Relaxed structures from a DFT study of C on an inner site of N in free-standing monolayer WSi2N4

They can include metastable forms and reference structures, such as a clean host or a free molecule. Learned potentials proposed many of the starting structures, and made any amorphous part.

A slab (CN143Si72W36, net moment 1 μB), relaxed in rev-vdW-DF2:
252
Lattice="17.4433 0 0 -8.7216 15.1063 0 0 0 23" pbc="T T F"
N 1.456 0.838 7.983
N 4.363 0.838 7.983
N 7.269 0.839 7.985
N 10.175 0.839 7.985
N 13.081 0.838 7.983
N 15.987 0.838 7.983
N 0 3.36 7.983
N 2.906 3.356 7.989
N 5.814 3.357 7.986
N 8.722 3.357 7.985
N 11.629 3.357 7.986
N 14.537 3.356 7.989
N -1.454 5.877 7.983
N 1.453 5.877 7.983
N 4.36 5.875 7.986
N 7.268 5.875 7.985
N 10.175 5.875 7.985
N 13.083 5.874 7.986
N -2.907 8.393 7.985
N 0 8.394 7.985
N 2.907 8.393 7.985
N 5.814 8.392 7.985
N 8.722 8.393 7.985
N 11.629 8.392 7.985
N -4.36 10.91 7.985
N -1.453 10.91 7.984
N 1.453 10.91 7.984
N 4.36 10.91 7.985
N 7.268 10.911 7.986
N 10.175 10.911 7.986
N -5.812 13.427 7.983
N -2.906 13.427 7.984
N 0 13.427 7.984
N 2.906 13.427 7.985
N 5.812 13.427 7.983
N 8.722 13.429 7.989
Si 0 1.679 8.48
Si 2.907 1.676 8.487
Si 5.813 1.677 8.482
Si 8.722 1.678 8.481
Si 11.63 1.677 8.482
Si 14.536 1.676 8.487
Si -1.452 4.197 8.487
Si 1.452 4.197 8.487
Si 4.359 4.195 8.484
Si 7.267 4.196 8.482
Si 10.176 4.196 8.482
Si 13.085 4.195 8.484
Si -2.906 6.714 8.482
Si 0 6.714 8.482
Si 2.906 6.714 8.482
Si 5.814 6.714 8.482
Si 8.722 6.714 8.481
Si 11.63 6.714 8.482
Si -4.36 9.232 8.481
Si -1.453 9.232 8.481
Si 1.453 9.232 8.481
Si 4.36 9.232 8.481
Si 7.268 9.233 8.482
Si 10.175 9.233 8.482
Si -2.907 11.749 8.481
Si 0 11.749 8.481
Si 2.907 11.749 8.481
Si -5.814 11.751 8.481
Si 5.814 11.751 8.482
Si 8.722 11.752 8.484
Si -7.266 14.268 8.487
Si -4.361 14.267 8.482
Si -1.454 14.267 8.481
Si 1.454 14.267 8.481
Si 4.361 14.267 8.482
Si 7.266 14.268 8.487
N 0 1.679 10.217
N 2.919 1.667 10.227
N 5.817 1.677 10.226
N 8.722 1.677 10.226
N 11.626 1.677 10.226
N 14.524 1.667 10.227
N -1.45 4.212 10.227
N 1.45 4.212 10.227
N 4.361 4.197 10.228
N 7.268 4.196 10.226
N 10.175 4.196 10.226
N 13.082 4.197 10.228
N -2.907 6.718 10.226
N 0 6.72 10.227
N 2.907 6.718 10.226
N 5.814 6.714 10.226
N 8.722 6.714 10.225
N 11.629 6.714 10.226
N -4.36 9.232 10.225
N -1.453 9.234 10.226
N 1.453 9.234 10.226
N 4.36 9.232 10.226
N 7.268 9.231 10.226
N 10.176 9.231 10.226
N -5.811 11.748 10.226
N -2.905 11.748 10.225
N 0 11.749 10.225
N 2.905 11.748 10.226
N 5.811 11.748 10.226
N 8.722 11.749 10.227
N -7.252 14.263 10.227
N -4.355 14.264 10.226
N -1.452 14.266 10.226
N 1.452 14.266 10.226
N 4.355 14.264 10.227
N 7.253 14.263 10.227
W 0 0 11.476
W 8.722 -0.001 11.477
W -1.454 2.518 11.476
W 1.453 2.518 11.476
W 4.363 2.515 11.477
W 7.269 2.517 11.476
W 10.174 2.517 11.476
W 13.08 2.515 11.477
W -2.906 5.039 11.477
W 0 5.043 11.479
W 2.906 5.039 11.477
W 5.814 5.035 11.476
W 8.722 5.035 11.476
W 11.63 5.035 11.476
W -4.361 7.555 11.476
W -1.453 7.557 11.477
W 1.453 7.557 11.477
W 4.361 7.555 11.476
W 7.268 7.553 11.476
W 10.175 7.553 11.476
W -5.813 10.07 11.476
W -2.906 10.072 11.477
W 0 10.072 11.477
W 2.906 10.072 11.477
W 5.813 10.07 11.476
W 8.722 10.072 11.476
W -7.264 12.588 11.477
W -4.358 12.587 11.477
W -1.452 12.588 11.477
W 1.452 12.588 11.477
W 4.358 12.587 11.477
W 7.264 12.588 11.477
W -5.808 15.103 11.479
W -2.904 15.104 11.477
W 2.904 15.104 11.477
W 5.808 15.103 11.479
C 0 1.679 12.716
N 2.913 1.675 12.729
N 5.818 1.677 12.727
N 8.722 1.678 12.727
N 11.625 1.677 12.727
N 14.53 1.675 12.729
N -1.453 4.203 12.729
N 1.453 4.203 12.729
N 4.362 4.197 12.725
N 7.269 4.196 12.726
N 10.175 4.196 12.726
N 13.082 4.197 12.725
N -2.908 6.718 12.727
N 0 6.721 12.729
N 2.908 6.718 12.727
N 5.815 6.714 12.726
N 8.722 6.714 12.727
N 11.629 6.714 12.726
N -4.36 9.232 12.727
N -1.453 9.234 12.729
N 1.453 9.234 12.729
N 4.36 9.232 12.727
N 7.268 9.231 12.726
N 10.176 9.231 12.726
N -5.811 11.747 12.727
N -2.905 11.748 12.729
N 0 11.749 12.729
N 2.905 11.748 12.729
N 5.811 11.747 12.727
N 8.722 11.749 12.725
N -7.262 14.264 12.729
N -4.354 14.263 12.728
N -1.452 14.266 12.729
N 1.451 14.266 12.729
N 4.355 14.263 12.729
N 7.262 14.264 12.729
Si 0 1.678 14.502
Si 2.899 1.674 14.476
Si 5.813 1.677 14.472
Si 8.722 1.678 14.472
Si 11.631 1.677 14.472
Si 14.544 1.674 14.476
Si -1.445 4.192 14.476
Si 1.445 4.192 14.476
Si 4.356 4.194 14.47
Si 7.267 4.196 14.471
Si 10.177 4.196 14.471
Si 13.087 4.194 14.47
Si -2.905 6.713 14.472
Si 0 6.713 14.475
Si 2.905 6.713 14.472
Si 5.813 6.713 14.471
Si 8.722 6.714 14.471
Si 11.63 6.713 14.471
Si -4.36 9.232 14.472
Si -1.453 9.232 14.474
Si 1.453 9.232 14.474
Si 4.36 9.232 14.472
Si 7.268 9.233 14.471
Si 10.175 9.233 14.471
Si -2.907 11.749 14.474
Si 0 11.749 14.474
Si 2.907 11.749 14.474
Si -5.814 11.751 14.472
Si 5.814 11.751 14.472
Si 8.722 11.755 14.47
Si -7.268 14.276 14.476
Si -4.361 14.267 14.474
Si -1.454 14.267 14.474
Si 1.454 14.267 14.474
Si 4.361 14.267 14.475
Si 7.268 14.276 14.476
N 1.468 0.831 15.017
N 4.364 0.838 14.968
N 7.269 0.839 14.968
N 10.174 0.839 14.968
N 13.079 0.838 14.968
N 15.975 0.831 15.017
N 0 3.374 15.017
N 2.906 3.356 14.967
N 5.814 3.357 14.966
N 8.722 3.357 14.967
N 11.629 3.357 14.966
N 14.537 3.357 14.967
N -1.455 5.878 14.968
N 1.454 5.878 14.968
N 4.361 5.874 14.966
N 7.268 5.875 14.967
N 10.175 5.875 14.967
N 13.083 5.874 14.966
N -2.908 8.393 14.968
N 0 8.394 14.97
N 2.908 8.393 14.968
N 5.815 8.392 14.967
N 8.722 8.393 14.967
N 11.629 8.392 14.966
N -4.36 10.909 14.968
N -1.453 10.91 14.97
N 1.453 10.91 14.97
N 4.36 10.909 14.968
N 7.268 10.911 14.966
N 10.175 10.911 14.966
N -5.812 13.425 14.968
N -2.905 13.427 14.969
N 0 13.427 14.97
N 2.906 13.427 14.97
N 5.812 13.425 14.968
N 8.722 13.429 14.966

A slab (CN143Si72W36, charge -1), relaxed in rev-vdW-DF2:
252
Lattice="17.4433 0 0 -8.7216 15.1063 0 0 0 23" pbc="T T F"
N 1.456 0.838 7.973
N 4.363 0.838 7.974
N 7.269 0.839 7.977
N 10.175 0.839 7.977
N 13.08 0.838 7.974
N 15.987 0.838 7.973
N 0 3.36 7.973
N 2.907 3.357 7.979
N 5.814 3.357 7.978
N 8.722 3.357 7.977
N 11.629 3.357 7.978
N 14.537 3.357 7.98
N -1.453 5.877 7.974
N 1.453 5.877 7.973
N 4.36 5.875 7.978
N 7.268 5.875 7.978
N 10.175 5.875 7.978
N 13.083 5.875 7.978
N -2.907 8.393 7.977
N 0 8.394 7.976
N 2.907 8.393 7.977
N 5.814 8.393 7.977
N 8.722 8.393 7.978
N 11.629 8.392 7.977
N -4.36 10.91 7.977
N -1.453 10.91 7.977
N 1.453 10.91 7.977
N 4.36 10.91 7.977
N 7.268 10.911 7.978
N 10.175 10.911 7.978
N -5.812 13.427 7.974
N -2.906 13.427 7.976
N 0 13.427 7.977
N 2.906 13.427 7.976
N 5.812 13.427 7.974
N 8.722 13.428 7.98
Si 0 1.679 8.48
Si 2.907 1.677 8.486
Si 5.813 1.677 8.481
Si 8.722 1.678 8.481
Si 11.63 1.677 8.481
Si 14.537 1.676 8.486
Si -1.452 4.197 8.486
Si 1.452 4.197 8.486
Si 4.358 4.195 8.483
Si 7.267 4.195 8.481
Si 10.176 4.195 8.481
Si 13.085 4.195 8.483
Si -2.905 6.713 8.481
Si 0 6.714 8.481
Si 2.905 6.713 8.481
Si 5.813 6.713 8.481
Si 8.722 6.714 8.481
Si 11.63 6.713 8.481
Si -4.36 9.232 8.481
Si -1.453 9.232 8.48
Si 1.453 9.232 8.48
Si 4.36 9.232 8.481
Si 7.268 9.233 8.481
Si 10.175 9.233 8.481
Si -2.907 11.75 8.48
Si 0 11.749 8.48
Si 2.907 11.75 8.48
Si -5.814 11.751 8.481
Si 5.814 11.751 8.481
Si 8.722 11.752 8.483
Si -7.267 14.269 8.486
Si -4.361 14.267 8.481
Si -1.454 14.267 8.48
Si 1.454 14.267 8.481
Si 4.361 14.267 8.481
Si 7.267 14.269 8.486
N 0 1.679 10.211
N 2.918 1.668 10.221
N 5.817 1.677 10.221
N 8.722 1.677 10.222
N 11.626 1.677 10.221
N 14.525 1.668 10.221
N -1.45 4.211 10.221
N 1.45 4.211 10.221
N 4.362 4.197 10.223
N 7.268 4.196 10.222
N 10.175 4.196 10.222
N 13.082 4.197 10.223
N -2.907 6.717 10.221
N 0 6.719 10.222
N 2.907 6.717 10.221
N 5.814 6.714 10.222
N 8.722 6.714 10.221
N 11.629 6.714 10.222
N -4.36 9.232 10.221
N -1.453 9.234 10.222
N 1.453 9.234 10.222
N 4.36 9.232 10.222
N 7.268 9.231 10.222
N 10.176 9.231 10.222
N -5.812 11.748 10.221
N -2.905 11.749 10.222
N 0 11.749 10.222
N 2.905 11.749 10.222
N 5.812 11.748 10.221
N 8.722 11.749 10.223
N -7.253 14.263 10.221
N -4.356 14.265 10.222
N -1.452 14.266 10.222
N 1.452 14.266 10.222
N 4.356 14.265 10.222
N 7.253 14.263 10.221
W 0 0.001 11.474
W 5.816 -0.001 11.476
W 8.722 -0.001 11.475
W 11.627 -0.001 11.476
W -1.453 2.517 11.474
W 1.453 2.517 11.474
W 4.362 2.516 11.475
W 7.268 2.517 11.475
W 10.175 2.517 11.475
W 13.081 2.516 11.475
W -2.906 5.037 11.475
W 0 5.04 11.477
W 2.906 5.037 11.475
W 5.814 5.035 11.474
W 8.722 5.035 11.474
W 11.629 5.035 11.474
W -4.36 7.554 11.475
W -1.453 7.555 11.475
W 1.453 7.555 11.476
W 4.36 7.554 11.475
W 7.268 7.553 11.474
W 10.175 7.553 11.474
W -5.814 10.071 11.475
W -2.907 10.071 11.475
W 0 10.072 11.475
W 2.907 10.071 11.475
W 5.814 10.071 11.475
W 8.722 10.072 11.474
W -7.266 12.589 11.475
W -4.359 12.588 11.476
W -1.453 12.588 11.475
W 1.453 12.588 11.476
W 4.359 12.588 11.476
W 7.266 12.589 11.475
W -5.811 15.104 11.478
W 5.811 15.104 11.477
C 0 1.679 12.722
N 2.912 1.676 12.732
N 5.818 1.677 12.728
N 8.722 1.678 12.728
N 11.626 1.677 12.728
N 14.531 1.676 12.732
N -1.454 4.202 12.732
N 1.454 4.202 12.732
N 4.362 4.197 12.727
N 7.269 4.196 12.727
N 10.175 4.196 12.727
N 13.081 4.197 12.727
N -2.908 6.717 12.728
N 0 6.72 12.73
N 2.908 6.717 12.728
N 5.815 6.714 12.727
N 8.722 6.714 12.727
N 11.629 6.714 12.727
N -4.36 9.232 12.728
N -1.454 9.234 12.729
N 1.453 9.234 12.729
N 4.36 9.232 12.728
N 7.268 9.231 12.727
N 10.175 9.231 12.727
N -5.812 11.747 12.728
N -2.906 11.749 12.729
N 0 11.749 12.729
N 2.905 11.749 12.729
N 5.812 11.747 12.728
N 8.722 11.748 12.727
N -7.263 14.264 12.732
N -4.356 14.264 12.73
N -1.452 14.266 12.729
N 1.452 14.266 12.729
N 4.356 14.264 12.73
N 7.263 14.264 12.732
Si 0 1.678 14.502
Si 2.898 1.673 14.474
Si 5.812 1.677 14.469
Si 8.722 1.678 14.469
Si 11.631 1.677 14.469
Si 14.545 1.673 14.474
Si -1.444 4.191 14.475
Si 1.444 4.191 14.474
Si 4.355 4.193 14.468
Si 7.266 4.195 14.469
Si 10.177 4.195 14.469
Si 13.088 4.193 14.468
Si -2.905 6.713 14.469
Si 0 6.713 14.472
Si 2.905 6.713 14.47
Si 5.813 6.713 14.469
Si 8.722 6.714 14.468
Si 11.631 6.713 14.468
Si -4.36 9.232 14.469
Si -1.453 9.231 14.471
Si 1.453 9.231 14.471
Si 4.36 9.232 14.47
Si 7.268 9.234 14.468
Si 10.175 9.234 14.468
Si -2.907 11.75 14.471
Si 0 11.749 14.471
Si 2.907 11.75 14.471
Si -5.814 11.752 14.469
Si 5.814 11.752 14.469
Si 8.722 11.756 14.468
Si -7.268 14.278 14.475
Si -4.362 14.268 14.472
Si -1.454 14.267 14.471
Si 1.454 14.267 14.471
Si 4.362 14.268 14.472
Si 7.268 14.277 14.474
N 1.47 0.83 15.027
N 4.365 0.838 14.974
N 7.269 0.839 14.973
N 10.174 0.839 14.973
N 13.078 0.838 14.974
N 15.973 0.83 15.027
N 0 3.376 15.027
N 2.907 3.357 14.973
N 5.814 3.357 14.971
N 8.722 3.357 14.971
N 11.629 3.357 14.971
N 14.536 3.356 14.973
N -1.455 5.879 14.974
N 1.455 5.879 14.974
N 4.361 5.874 14.971
N 7.268 5.875 14.971
N 10.175 5.875 14.971
N 13.083 5.874 14.971
N -2.908 8.393 14.973
N 0 8.395 14.974
N 2.908 8.394 14.973
N 5.815 8.392 14.971
N 8.722 8.392 14.971
N 11.629 8.392 14.971
N -4.36 10.909 14.973
N -1.453 10.91 14.974
N 1.453 10.91 14.974
N 4.36 10.909 14.973
N 7.268 10.911 14.971
N 10.175 10.91 14.971
N -5.811 13.425 14.974
N -2.905 13.427 14.974
N 0 13.427 14.974
N 2.905 13.427 14.975
N 5.811 13.425 14.974
N 8.722 13.429 14.973
